{"compound": "Ba3SiS2O3", "space_group": "R3m", "method": "SevenNet-0+D3(BJ) (machine-learned potential)", "remark": "doubtful: the cell and its end members may not have kept one structure", "ΔH_mix relative to Ba3SiO5 (P-43m) and Ba3SiS5 (P-43m) [meV per atom]": -7.994}
{"compound": "Ba3SiS3O2", "space_group": "Cmm2", "method": "HSE06", "remark": "doubtful: the cell and its end members may not have kept one structure", "ΔH_mix relative to Ba3SiO5 (P-43m) and Ba3SiS5 (P-43m) [meV per atom]": -21.07}